Calculated properties

[DFT (r2SCAN)] ScZrAu2Ga2 [P-6m2]: density of states at the Fermi level with spin-orbit coupling = 0.59 per eV per atom
[DFT (r2SCAN)] BaAuAl2 [Cmcm]: density of states at the Fermi level with spin-orbit coupling = 0.41 per eV per atom
[DFT (r2SCAN)] V14WMo [Cmmm]: density of states at the Fermi level with spin-orbit coupling = 1.17 per eV per atom
[DFT (r2SCAN)] Hf2NbN3 [C2/m]: density of states at the Fermi level with spin-orbit coupling = 0.33 per eV per atom, SOC-corrected cohesive energy = 7.11 eV per atom